First-principles data

crystal  space group  theory  nearest neighbours (Ba–S) [Å]  nearest neighbours (Ba–Au) [Å]
Ba4AuS3  Pmmm  r²SCAN+rVV10  3.15  3.21